compound	space group	functional	magnetic moment [μB per atom]
LaAgSi2	Cmcm	PBEsol	0.00